Computed values

When a Si dangling bond (backed by three Si, a centre of the Pb family) near the interface of interface between SiO2 and Si(110) (0.9 Å into the Si from interface 1, total charge 0, reaction: Si• + H2O → Si-OH + H) is calculated with r2SCAN + harmonic transition-state theory (remark: one path at one site in one model; the bonds that change differ from those named; the released atom ends up bonded, not free; only H's modes are counted; no tunnelling; not checked against measurements), the k_r,H/k_r,D at 125 °C is 2.6 and the k_r,H/k_r,D at 400 °C is 1.9.